Relaxed structures from a DFT study of BH3 adsorbed on Ir(111) precovered with 1.9 acac per nm²

They can include metastable forms and reference structures, such as a clean host or a free molecule. Learned potentials proposed many of the starting structures, and made any amorphous part.

A slab (BC15H24Ir150O6), relaxed in rev-vdW-DF2 with the first 100 atoms held:
196
Lattice="13.643 0 0 -6.8215 11.8152 0 0 0 30" pbc="T T F"
Ir 1.364 0.788 6
Ir 4.093 0.788 6
Ir 6.821 0.788 6
Ir 9.55 0.788 6
Ir 12.279 0.788 6
Ir 0 3.151 6
Ir 2.729 3.151 6
Ir 5.457 3.151 6
Ir 8.186 3.151 6
Ir 10.914 3.151 6
Ir -1.364 5.514 6
Ir 1.364 5.514 6
Ir 4.093 5.514 6
Ir 6.822 5.514 6
Ir 9.55 5.514 6
Ir -2.729 7.877 6
Ir 0 7.877 6
Ir 2.729 7.877 6
Ir 5.457 7.877 6
Ir 8.186 7.877 6
Ir -4.093 10.24 6
Ir -1.364 10.24 6
Ir 1.364 10.24 6
Ir 4.093 10.24 6
Ir 6.822 10.24 6
Ir 0 0 8.228
Ir 2.729 0 8.228
Ir 5.457 0 8.228
Ir 8.186 0 8.228
Ir 10.914 0 8.228
Ir -1.364 2.363 8.228
Ir 1.364 2.363 8.228
Ir 4.093 2.363 8.228
Ir 6.822 2.363 8.228
Ir 9.55 2.363 8.228
Ir -2.729 4.726 8.228
Ir 0 4.726 8.228
Ir 2.729 4.726 8.228
Ir 5.457 4.726 8.228
Ir 8.186 4.726 8.228
Ir -4.093 7.089 8.228
Ir -1.364 7.089 8.228
Ir 1.364 7.089 8.228
Ir 4.093 7.089 8.228
Ir 6.821 7.089 8.228
Ir -5.457 9.452 8.228
Ir -2.729 9.452 8.228
Ir 0 9.452 8.228
Ir 2.729 9.452 8.228
Ir 5.457 9.452 8.228
Ir 0 1.575 10.456
Ir 2.729 1.575 10.456
Ir 5.457 1.575 10.456
Ir 8.186 1.575 10.456
Ir 10.914 1.575 10.456
Ir -1.364 3.938 10.456
Ir 1.364 3.938 10.456
Ir 4.093 3.938 10.456
Ir 6.822 3.938 10.456
Ir 9.55 3.938 10.456
Ir -2.729 6.301 10.456
Ir 0 6.301 10.456
Ir 2.729 6.301 10.456
Ir 5.457 6.301 10.456
Ir 8.186 6.301 10.456
Ir -4.093 8.665 10.456
Ir -1.364 8.665 10.456
Ir 1.364 8.665 10.456
Ir 4.093 8.665 10.456
Ir 6.821 8.665 10.456
Ir -5.457 11.027 10.456
Ir -2.729 11.027 10.456
Ir 0 11.027 10.456
Ir 2.729 11.027 10.456
Ir 5.457 11.027 10.456
Ir 1.364 0.788 12.684
Ir 4.093 0.788 12.684
Ir 6.821 0.788 12.684
Ir 9.55 0.788 12.684
Ir 12.279 0.788 12.684
Ir 0 3.151 12.684
Ir 2.729 3.151 12.684
Ir 5.457 3.151 12.684
Ir 8.186 3.151 12.684
Ir 10.914 3.151 12.684
Ir -1.364 5.514 12.684
Ir 1.364 5.514 12.684
Ir 4.093 5.514 12.684
Ir 6.822 5.514 12.684
Ir 9.55 5.514 12.684
Ir -2.729 7.877 12.684
Ir 0 7.877 12.684
Ir 2.729 7.877 12.684
Ir 5.457 7.877 12.684
Ir 8.186 7.877 12.684
Ir -4.093 10.24 12.684
Ir -1.364 10.24 12.684
Ir 1.364 10.24 12.684
Ir 4.093 10.24 12.684
Ir 6.822 10.24 12.684
Ir 2.734 0.006 14.902
Ir 5.459 0.012 14.899
Ir 8.196 0.006 14.908
Ir 10.904 0 14.907
Ir 1.371 2.375 14.935
Ir 4.094 2.365 14.88
Ir 6.824 2.36 14.929
Ir 9.547 2.362 14.905
Ir 12.267 2.361 14.886
Ir 0.008 4.726 14.898
Ir 2.724 4.723 14.933
Ir 5.459 4.717 14.893
Ir 8.202 4.725 14.935
Ir 10.899 4.741 14.932
Ir -1.371 7.076 14.919
Ir 1.366 7.084 14.894
Ir 4.087 7.084 14.89
Ir 6.826 7.091 14.908
Ir 9.544 7.091 14.908
Ir -2.732 9.444 14.885
Ir 0.02 9.443 14.915
Ir 5.471 9.445 14.92
Ir 8.184 9.438 14.912
Ir 2.717 9.457 14.927
Ir -6.818 11.814 14.879
Ir -1.351 3.927 17.032
Ir -1.347 8.697 17.047
Ir 4.124 8.667 17.047
Ir -0.017 1.552 17.067
Ir 8.181 1.565 17.146
Ir 1.359 3.933 17.128
Ir 6.828 3.959 17.065
Ir 9.571 3.964 17.125
Ir -2.69 6.32 17.117
Ir 0.006 6.292 17.12
Ir 5.445 6.299 17.061
Ir 8.149 6.312 17.15
Ir 1.378 8.699 17.121
Ir 6.82 8.7 17.141
Ir -5.452 11.024 17.073
Ir -2.728 10.995 17.069
Ir -0.029 11.028 17.056
Ir 2.767 11.031 17.122
Ir 5.471 11.056 17.064
Ir 2.679 1.528 17.158
Ir 5.492 1.547 17.17
Ir 10.933 1.598 17.186
Ir 4.109 3.995 17.156
Ir 2.737 6.342 17.178
Ir -4.064 8.656 17.182
B 4.078 2.363 18.549
H 2.982 1.737 18.962
H 5.179 1.722 18.96
H 4.085 3.619 18.968
C 10.19 2.19 19.128
O 10.03 3.561 19.068
O -2.811 6.878 19.064
C 1.98 6.926 19.124
C -3.906 7.718 19.129
O 1.821 8.294 19.05
C 8.768 1.561 19.199
O 1.084 3.97 19.242
C 0.553 6.307 19.174
C 8.469 6.808 19.195
O 6.727 8.457 19.25
O 2.526 11.053 19.208
C 8.74 0.209 19.744
C 0.493 4.97 19.749
H -0.119 6.998 19.707
H 8.114 2.238 19.772
H 8.735 5.893 19.75
C 7.313 7.475 19.787
H 12.138 2.257 20.051
H 3.889 7.074 20.1
H -2.803 9.302 20.085
C 11.157 1.799 20.235
C -3.732 8.736 20.245
H 11.292 0.71 20.284
H 3.101 5.482 20.311
C 2.928 6.566 20.257
H -4.571 9.446 20.28
H -1.361 4.899 20.746
H 6.935 0.167 20.855
C -0.294 4.754 21.001
H 6.402 5.993 20.997
C 1.178 11.738 21.013
C 6.798 7.016 21.117
H 10.77 2.164 21.206
H 2.5 6.914 21.216
H -3.658 8.208 21.215
H 1.274 10.68 21.284
H -0.145 3.743 21.397
H 6.002 7.676 21.48
H 8.361 0.571 21.827
H -0.04 5.513 21.757
H 7.619 6.958 21.848

A slab (BC15H24Ir150O6), relaxed in rev-vdW-DF2 with the first 100 atoms held:
196
Lattice="13.643 0 0 -6.8215 11.8152 0 0 0 30" pbc="T T F"
Ir 1.364 0.788 6
Ir 4.093 0.788 6
Ir 6.821 0.788 6
Ir 9.55 0.788 6
Ir 12.279 0.788 6
Ir 0 3.151 6
Ir 2.729 3.151 6
Ir 5.457 3.151 6
Ir 8.186 3.151 6
Ir 10.914 3.151 6
Ir -1.364 5.514 6
Ir 1.364 5.514 6
Ir 4.093 5.514 6
Ir 6.822 5.514 6
Ir 9.55 5.514 6
Ir -2.729 7.877 6
Ir 0 7.877 6
Ir 2.729 7.877 6
Ir 5.457 7.877 6
Ir 8.186 7.877 6
Ir -4.093 10.24 6
Ir -1.364 10.24 6
Ir 1.364 10.24 6
Ir 4.093 10.24 6
Ir 6.822 10.24 6
Ir 0 0 8.228
Ir 2.729 0 8.228
Ir 5.457 0 8.228
Ir 8.186 0 8.228
Ir 10.914 0 8.228
Ir -1.364 2.363 8.228
Ir 1.364 2.363 8.228
Ir 4.093 2.363 8.228
Ir 6.822 2.363 8.228
Ir 9.55 2.363 8.228
Ir -2.729 4.726 8.228
Ir 0 4.726 8.228
Ir 2.729 4.726 8.228
Ir 5.457 4.726 8.228
Ir 8.186 4.726 8.228
Ir -4.093 7.089 8.228
Ir -1.364 7.089 8.228
Ir 1.364 7.089 8.228
Ir 4.093 7.089 8.228
Ir 6.821 7.089 8.228
Ir -5.457 9.452 8.228
Ir -2.729 9.452 8.228
Ir 0 9.452 8.228
Ir 2.729 9.452 8.228
Ir 5.457 9.452 8.228
Ir 0 1.575 10.456
Ir 2.729 1.575 10.456
Ir 5.457 1.575 10.456
Ir 8.186 1.575 10.456
Ir 10.914 1.575 10.456
Ir -1.364 3.938 10.456
Ir 1.364 3.938 10.456
Ir 4.093 3.938 10.456
Ir 6.822 3.938 10.456
Ir 9.55 3.938 10.456
Ir -2.729 6.301 10.456
Ir 0 6.301 10.456
Ir 2.729 6.301 10.456
Ir 5.457 6.301 10.456
Ir 8.186 6.301 10.456
Ir -4.093 8.665 10.456
Ir -1.364 8.665 10.456
Ir 1.364 8.665 10.456
Ir 4.093 8.665 10.456
Ir 6.821 8.665 10.456
Ir -5.457 11.027 10.456
Ir -2.729 11.027 10.456
Ir 0 11.027 10.456
Ir 2.729 11.027 10.456
Ir 5.457 11.027 10.456
Ir 1.364 0.788 12.684
Ir 4.093 0.788 12.684
Ir 6.821 0.788 12.684
Ir 9.55 0.788 12.684
Ir 12.279 0.788 12.684
Ir 0 3.151 12.684
Ir 2.729 3.151 12.684
Ir 5.457 3.151 12.684
Ir 8.186 3.151 12.684
Ir 10.914 3.151 12.684
Ir -1.364 5.514 12.684
Ir 1.364 5.514 12.684
Ir 4.093 5.514 12.684
Ir 6.822 5.514 12.684
Ir 9.55 5.514 12.684
Ir -2.729 7.877 12.684
Ir 0 7.877 12.684
Ir 2.729 7.877 12.684
Ir 5.457 7.877 12.684
Ir 8.186 7.877 12.684
Ir -4.093 10.24 12.684
Ir -1.364 10.24 12.684
Ir 1.364 10.24 12.684
Ir 4.093 10.24 12.684
Ir 6.822 10.24 12.684
Ir 1.366 2.364 14.884
Ir 4.101 2.365 14.89
Ir 6.832 2.356 14.897
Ir 9.549 2.357 14.9
Ir 12.268 2.358 14.892
Ir 0.004 4.737 14.905
Ir 2.738 4.741 14.905
Ir 5.468 4.739 14.891
Ir 8.204 4.732 14.936
Ir 10.906 4.729 14.934
Ir -1.37 7.089 14.935
Ir 1.366 7.093 14.868
Ir 4.102 7.1 14.924
Ir 6.822 7.099 14.904
Ir 9.542 7.082 14.942
Ir -2.737 9.438 14.899
Ir -0.002 9.438 14.916
Ir 5.457 9.447 14.914
Ir 8.189 9.439 14.93
Ir -6.816 11.809 14.875
Ir -4.076 11.798 14.921
Ir -1.379 11.799 14.901
Ir 1.371 11.814 14.899
Ir 4.079 11.813 14.914
Ir 2.735 9.454 14.953
Ir 6.803 3.903 17.049
Ir -0.008 11.049 17.04
Ir 0.011 1.575 17.072
Ir 2.721 1.594 17.072
Ir 5.453 1.592 17.068
Ir -1.315 3.915 17.055
Ir 1.381 3.899 17.069
Ir 4.103 3.916 17.076
Ir 9.575 3.939 17.107
Ir 2.785 6.248 17.145
Ir -2.705 6.299 17.122
Ir -0.022 6.266 17.146
Ir 8.177 6.272 17.101
Ir -4.103 8.664 17.145
Ir 1.345 8.707 17.131
Ir 4.102 8.662 17.114
Ir 2.748 11.04 17.131
Ir -5.467 11.057 17.069
Ir -2.724 11.076 17.135
Ir 5.49 11.077 17.061
Ir 8.163 1.567 17.151
Ir 10.929 1.591 17.185
Ir 5.495 6.281 17.181
Ir -1.391 8.723 17.172
Ir 6.807 8.717 17.157
B 1.391 7.079 18.528
H 0.305 6.441 18.95
H 2.487 6.451 18.944
H 1.417 8.345 18.926
O 10.008 3.565 19.044
C 10.184 2.202 19.124
O 7.676 6.15 19.057
C 6.382 6.635 19.124
C -2.111 9.303 19.137
O -2.309 10.665 19.077
C 8.756 1.574 19.195
O -2.889 6.316 19.2
C 6.499 8.194 19.201
C -3.526 8.62 19.195
O 4.188 8.801 19.211
O 2.478 11.059 19.238
C 8.739 0.24 19.778
H 8.111 2.264 19.761
C -3.427 7.286 19.796
H 7.396 8.447 19.787
C 5.322 8.837 19.768
H -4.181 9.28 19.788
H 12.103 2.36 20.092
H 5.611 4.868 20.088
H -0.195 9.488 20.097
C 11.144 1.847 20.249
H 11.328 0.764 20.291
C 5.622 5.955 20.252
H 4.583 6.31 20.315
C -1.151 8.977 20.269
H -0.961 7.898 20.355
H 6.975 0.153 20.945
H 6.12 10.382 20.982
C 8.062 0.018 21.094
C 5.412 9.542 21.086
H 10.72 2.185 21.213
H 6.131 6.156 21.215
C -3.849 7.051 21.213
H -1.574 9.346 21.223
H 8.724 7.286 21.312
H 4.43 9.925 21.389
H 9.964 6.003 21.489
H 1.428 10.82 21.47
H 8.382 0.773 21.828
H -3.298 7.724 21.89
H 5.82 8.871 21.858

A slab (BC15H24Ir150O6), relaxed in rev-vdW-DF2 with the first 100 atoms held:
196
Lattice="13.643 0 0 -6.8215 11.8152 0 0 0 30" pbc="T T F"
Ir 1.364 0.788 6
Ir 4.093 0.788 6
Ir 6.821 0.788 6
Ir 9.55 0.788 6
Ir 12.279 0.788 6
Ir 0 3.151 6
Ir 2.729 3.151 6
Ir 5.457 3.151 6
Ir 8.186 3.151 6
Ir 10.914 3.151 6
Ir -1.364 5.514 6
Ir 1.364 5.514 6
Ir 4.093 5.514 6
Ir 6.822 5.514 6
Ir 9.55 5.514 6
Ir -2.729 7.877 6
Ir 0 7.877 6
Ir 2.729 7.877 6
Ir 5.457 7.877 6
Ir 8.186 7.877 6
Ir -4.093 10.24 6
Ir -1.364 10.24 6
Ir 1.364 10.24 6
Ir 4.093 10.24 6
Ir 6.822 10.24 6
Ir 0 0 8.228
Ir 2.729 0 8.228
Ir 5.457 0 8.228
Ir 8.186 0 8.228
Ir 10.914 0 8.228
Ir -1.364 2.363 8.228
Ir 1.364 2.363 8.228
Ir 4.093 2.363 8.228
Ir 6.822 2.363 8.228
Ir 9.55 2.363 8.228
Ir -2.729 4.726 8.228
Ir 0 4.726 8.228
Ir 2.729 4.726 8.228
Ir 5.457 4.726 8.228
Ir 8.186 4.726 8.228
Ir -4.093 7.089 8.228
Ir -1.364 7.089 8.228
Ir 1.364 7.089 8.228
Ir 4.093 7.089 8.228
Ir 6.821 7.089 8.228
Ir -5.457 9.452 8.228
Ir -2.729 9.452 8.228
Ir 0 9.452 8.228
Ir 2.729 9.452 8.228
Ir 5.457 9.452 8.228
Ir 0 1.575 10.456
Ir 2.729 1.575 10.456
Ir 5.457 1.575 10.456
Ir 8.186 1.575 10.456
Ir 10.914 1.575 10.456
Ir -1.364 3.938 10.456
Ir 1.364 3.938 10.456
Ir 4.093 3.938 10.456
Ir 6.822 3.938 10.456
Ir 9.55 3.938 10.456
Ir -2.729 6.301 10.456
Ir 0 6.301 10.456
Ir 2.729 6.301 10.456
Ir 5.457 6.301 10.456
Ir 8.186 6.301 10.456
Ir -4.093 8.665 10.456
Ir -1.364 8.665 10.456
Ir 1.364 8.665 10.456
Ir 4.093 8.665 10.456
Ir 6.821 8.665 10.456
Ir -5.457 11.027 10.456
Ir -2.729 11.027 10.456
Ir 0 11.027 10.456
Ir 2.729 11.027 10.456
Ir 5.457 11.027 10.456
Ir 1.364 0.788 12.684
Ir 4.093 0.788 12.684
Ir 6.821 0.788 12.684
Ir 9.55 0.788 12.684
Ir 12.279 0.788 12.684
Ir 0 3.151 12.684
Ir 2.729 3.151 12.684
Ir 5.457 3.151 12.684
Ir 8.186 3.151 12.684
Ir 10.914 3.151 12.684
Ir -1.364 5.514 12.684
Ir 1.364 5.514 12.684
Ir 4.093 5.514 12.684
Ir 6.822 5.514 12.684
Ir 9.55 5.514 12.684
Ir -2.729 7.877 12.684
Ir 0 7.877 12.684
Ir 2.729 7.877 12.684
Ir 5.457 7.877 12.684
Ir 8.186 7.877 12.684
Ir -4.093 10.24 12.684
Ir -1.364 10.24 12.684
Ir 1.364 10.24 12.684
Ir 4.093 10.24 12.684
Ir 6.822 10.24 12.684
Ir 2.735 0 14.907
Ir 5.454 0.006 14.911
Ir 8.192 0.005 14.89
Ir 4.096 2.349 14.913
Ir 12.258 2.349 14.909
Ir 1.365 2.353 14.885
Ir 6.811 2.377 14.942
Ir 9.561 2.366 14.918
Ir -2.734 4.736 14.904
Ir -0.002 4.733 14.903
Ir 2.727 4.734 14.902
Ir 5.469 4.716 14.906
Ir 8.192 4.729 14.903
Ir -4.088 7.086 14.912
Ir -1.373 7.085 14.938
Ir 1.363 7.093 14.87
Ir 4.085 7.102 14.928
Ir 6.829 7.087 14.886
Ir 0.009 9.45 14.897
Ir -5.453 9.474 14.911
Ir -2.726 9.466 14.904
Ir 2.738 9.452 14.931
Ir 5.45 9.453 14.907
Ir 4.092 11.81 14.903
Ir 6.826 11.798 14.923
Ir -0.02 1.601 17.046
Ir 8.168 1.576 17.044
Ir 5.446 6.31 17.049
Ir 5.445 1.591 17.133
Ir 10.905 1.614 17.13
Ir -1.347 3.929 17.055
Ir 1.355 3.905 17.067
Ir 4.054 3.927 17.065
Ir 6.782 3.956 17.124
Ir 9.555 3.951 17.121
Ir -2.742 6.339 17.136
Ir 6.841 8.641 17.055
Ir -4.106 8.669 17.07
Ir -1.379 8.697 17.064
Ir 4.102 8.665 17.128
Ir -5.486 11.019 17.133
Ir 0.01 11.026 17.061
Ir 5.456 11.013 17.134
Ir 2.69 1.565 17.175
Ir -0.043 6.273 17.151
Ir 2.756 6.259 17.153
Ir 8.159 6.305 17.181
Ir 1.345 8.724 17.158
Ir -2.711 11.017 17.172
Ir 2.719 11.078 17.182
B 1.363 7.088 18.545
H 0.268 6.457 18.954
H 2.465 6.464 18.956
H 1.364 8.351 18.958
C 2.536 0.655 19.131
O 10.447 1.221 19.07
O 6.913 4.542 19.057
C 8.034 5.346 19.129
O -5.38 11.63 19.071
C 3.462 11.663 19.132
O 5.561 1.384 19.232
C 9.261 4.409 19.186
O -2.632 6.048 19.247
O 4.356 8.697 19.24
C 4.888 11.036 19.185
C -3.015 11.563 19.208
H 8.995 3.477 19.709
C 10.5 4.974 19.696
H 5.56 11.721 19.726
C 4.961 0.425 19.794
C 4.932 9.697 19.76
H -3.278 10.665 19.791
H 1.435 2.25 20.072
H 6.974 6.942 20.1
H 1.549 11.808 20.1
C 2.362 1.682 20.239
C 7.896 6.365 20.248
H 3.203 2.39 20.271
H 8.751 7.054 20.27
H 2.336 10.217 20.313
C 2.51 11.301 20.261
H 11.331 3.222 20.552
C -2.44 4.285 20.823
H 6.738 9.709 20.856
H -1.467 4.749 21.024
C 5.672 9.483 21.043
C 5.459 0.008 21.142
H -0.963 10.797 21.06
H 2.283 1.163 21.214
H 7.827 5.834 21.217
H 2.933 11.648 21.224
H 5.565 8.451 21.397
H 6.25 0.681 21.494
H 10.576 4.309 21.73
H 5.328 10.194 21.809
H -2.191 11.787 21.866

A slab (BC15H24Ir150O6), relaxed in rev-vdW-DF2 with the first 100 atoms held:
196
Lattice="13.643 0 0 -6.8215 11.8152 0 0 0 30" pbc="T T F"
Ir 1.364 0.788 6
Ir 4.093 0.788 6
Ir 6.821 0.788 6
Ir 9.55 0.788 6
Ir 12.279 0.788 6
Ir 0 3.151 6
Ir 2.729 3.151 6
Ir 5.457 3.151 6
Ir 8.186 3.151 6
Ir 10.914 3.151 6
Ir -1.364 5.514 6
Ir 1.364 5.514 6
Ir 4.093 5.514 6
Ir 6.822 5.514 6
Ir 9.55 5.514 6
Ir -2.729 7.877 6
Ir 0 7.877 6
Ir 2.729 7.877 6
Ir 5.457 7.877 6
Ir 8.186 7.877 6
Ir -4.093 10.24 6
Ir -1.364 10.24 6
Ir 1.364 10.24 6
Ir 4.093 10.24 6
Ir 6.822 10.24 6
Ir 0 0 8.228
Ir 2.729 0 8.228
Ir 5.457 0 8.228
Ir 8.186 0 8.228
Ir 10.914 0 8.228
Ir -1.364 2.363 8.228
Ir 1.364 2.363 8.228
Ir 4.093 2.363 8.228
Ir 6.822 2.363 8.228
Ir 9.55 2.363 8.228
Ir -2.729 4.726 8.228
Ir 0 4.726 8.228
Ir 2.729 4.726 8.228
Ir 5.457 4.726 8.228
Ir 8.186 4.726 8.228
Ir -4.093 7.089 8.228
Ir -1.364 7.089 8.228
Ir 1.364 7.089 8.228
Ir 4.093 7.089 8.228
Ir 6.821 7.089 8.228
Ir -5.457 9.452 8.228
Ir -2.729 9.452 8.228
Ir 0 9.452 8.228
Ir 2.729 9.452 8.228
Ir 5.457 9.452 8.228
Ir 0 1.575 10.456
Ir 2.729 1.575 10.456
Ir 5.457 1.575 10.456
Ir 8.186 1.575 10.456
Ir 10.914 1.575 10.456
Ir -1.364 3.938 10.456
Ir 1.364 3.938 10.456
Ir 4.093 3.938 10.456
Ir 6.822 3.938 10.456
Ir 9.55 3.938 10.456
Ir -2.729 6.301 10.456
Ir 0 6.301 10.456
Ir 2.729 6.301 10.456
Ir 5.457 6.301 10.456
Ir 8.186 6.301 10.456
Ir -4.093 8.665 10.456
Ir -1.364 8.665 10.456
Ir 1.364 8.665 10.456
Ir 4.093 8.665 10.456
Ir 6.821 8.665 10.456
Ir -5.457 11.027 10.456
Ir -2.729 11.027 10.456
Ir 0 11.027 10.456
Ir 2.729 11.027 10.456
Ir 5.457 11.027 10.456
Ir 1.364 0.788 12.684
Ir 4.093 0.788 12.684
Ir 6.821 0.788 12.684
Ir 9.55 0.788 12.684
Ir 12.279 0.788 12.684
Ir 0 3.151 12.684
Ir 2.729 3.151 12.684
Ir 5.457 3.151 12.684
Ir 8.186 3.151 12.684
Ir 10.914 3.151 12.684
Ir -1.364 5.514 12.684
Ir 1.364 5.514 12.684
Ir 4.093 5.514 12.684
Ir 6.822 5.514 12.684
Ir 9.55 5.514 12.684
Ir -2.729 7.877 12.684
Ir 0 7.877 12.684
Ir 2.729 7.877 12.684
Ir 5.457 7.877 12.684
Ir 8.186 7.877 12.684
Ir -4.093 10.24 12.684
Ir -1.364 10.24 12.684
Ir 1.364 10.24 12.684
Ir 4.093 10.24 12.684
Ir 6.822 10.24 12.684
Ir 0.013 0.017 14.906
Ir 10.921 0.009 14.9
Ir 1.362 2.353 14.925
Ir 4.095 2.366 14.873
Ir 6.816 2.361 14.9
Ir 9.56 2.373 14.899
Ir 12.273 2.366 14.906
Ir -2.726 4.723 14.942
Ir -0.009 4.72 14.896
Ir 2.741 4.726 14.903
Ir 5.455 4.738 14.907
Ir 8.197 4.74 14.931
Ir -1.383 7.082 14.915
Ir 1.362 7.087 14.891
Ir 4.107 7.102 14.912
Ir 6.82 7.102 14.903
Ir 9.542 7.08 14.944
Ir -2.737 9.436 14.901
Ir -0.014 9.442 14.89
Ir 2.743 9.447 14.92
Ir 8.188 9.443 14.924
Ir 5.461 9.453 14.903
Ir -4.073 11.806 14.937
Ir -1.382 11.808 14.922
Ir 1.365 11.808 14.868
Ir 8.185 1.546 17.048
Ir 6.828 3.919 17.041
Ir 0.046 11.025 17.05
Ir 5.459 11.047 17.049
Ir 0.026 1.569 17.123
Ir 2.696 1.559 17.146
Ir 9.544 3.93 17.116
Ir 1.369 3.987 17.052
Ir -2.685 6.293 17.126
Ir 0.025 6.312 17.077
Ir 2.719 6.312 17.073
Ir 8.167 6.282 17.1
Ir -4.096 8.658 17.147
Ir 1.348 8.659 17.07
Ir 4.054 8.667 17.13
Ir 6.801 8.714 17.146
Ir -5.465 11.019 17.067
Ir -2.7 11.023 17.114
Ir 2.722 11.034 17.064
Ir 5.518 1.563 17.154
Ir 10.885 1.551 17.158
Ir -1.323 3.907 17.183
Ir 4.092 3.999 17.163
Ir 5.484 6.314 17.185
Ir -1.345 8.683 17.187
B 4.098 2.359 18.542
H 2.991 1.719 18.938
H 5.186 1.712 18.955
H 4.087 3.615 18.965
O -0.104 2.102 19.066
C -1.181 2.962 19.139
O 7.663 6.179 19.058
C 6.372 6.676 19.131
C -2.086 9.284 19.13
O -2.285 10.645 19.059
C 11.178 2.075 19.203
O 9.438 3.726 19.204
O -2.926 6.312 19.209
C 6.498 8.228 19.196
C -3.511 8.625 19.198
O 4.19 8.876 19.239
H 11.422 1.171 19.784
C 10.017 2.756 19.769
C -3.457 7.293 19.798
H 7.405 8.482 19.765
C 5.342 8.918 19.757
H -4.152 9.303 19.785
H -0.042 4.502 20.121
H -0.156 9.467 20.064
H 5.655 4.927 20.163
C -1.105 8.941 20.24
C -0.982 3.952 20.273
H -1.809 4.671 20.328
C 5.616 6.018 20.275
H 4.565 6.337 20.301
H -0.901 7.861 20.282
H 6.182 10.555 20.807
H 9.069 1.302 20.981
C 5.496 9.715 21.017
C 9.471 2.324 21.094
H -0.908 3.398 21.228
H 6.1 6.282 21.235
C -3.904 7.068 21.21
H -1.515 9.278 21.211
H 4.528 10.11 21.348
H 8.666 2.993 21.422
H 9.665 5.994 21.421
H 8.767 7.549 21.382
H 10.271 2.274 21.849
H 5.958 9.11 21.811
H -3.179 7.535 21.899
